Computed values

r2SCAN+rVV10//rev-vdW-DF2 gives the elementary step CH3O* + * → HCHO* + H* on Mo3Si(110) with Si termination (remark: the same calculation in rev-vdW-DF2 missed its lab check) a forward barrier E_a,fwd, referenced to the adsorbed reactant of 1.23 eV.